According to r2SCAN, TiCaSiO₅ in Cmme, No. 67 has a total magnetic moment per atom of 0.00 μB per atom.
According to r2SCAN+rVV10, TbK₇Te₂ in R-3m, No. 166 has a formation energy per atom of -0.64 eV per atom.
At the PBE level, Na2MnSiO4 in Pc shows a formation energy per atom of -2.09 eV per atom.
At the r2SCAN+rVV10 level, ordered CuTa₀.₅Nb₀.₅Se₂ in P3m1, No. 156 shows a theoretical VBM–CBM gap of 0.00 eV.
According to r2SCAN+rVV10, Al₂PtI₂ in P-3m1, No. 164 has a shear elastic modulus of 11.8 GPa and an elastic modulus of 31.6 GPa.
According to HSE06+D3, PtO₂ in I4₁/amd, No. 141 has a formation energy per atom of -0.11 eV per atom. When PtO2 (phase not stated) is measured, the formation enthalpy is -133.3 kJ/mol.
At the r2SCAN level, CsK2Cd3P3 in P63/mcm shows a formation energy per atom of -0.46 eV per atom.
According to PBE, Mn₂Sr₂N₃ in C2/c, No. 15 has a total magnetic moment per atom of 0.00 μB per atom.
At the r2SCAN+U level, MnTlO₃ in Pnma, No. 62 shows a density ρ of 8.95 g/cm³ and a density of states at the Fermi energy of 0.135 per eV per atom.
At the r2SCAN level, Fe₄CuNaO₈ in R3m, No. 160 shows a formation energy per atom of -1.43 eV per atom.
According to r2SCAN, Ni₃CoGe₃Sb in Pm, No. 6 has a volume per atom of 14.1 Å³/atom.
At the r2SCAN level, ThBi₂O₃Se₂ in P4/nmm, No. 129 shows an E_compound − E_competing phases of 34 meV atom⁻¹.
According to PBE, HfRb₂O₃ in P6₃/mcm, No. 193 has a total magnetic moment per atom of 0.00 μB per atom.
According to r2SCAN, ScMg5Cu3 in C222 has a formation energy per atom of -0.10 eV per atom.
At the r2SCAN level, Co₆Y₁₃ in Im-3, No. 204 shows a total magnetic moment per atom of 0.12 μB per atom.
At the r2SCAN level, Ti₄Li₃O₉ in C2/m, No. 12 shows a formation energy per atom of -3.05 eV per atom.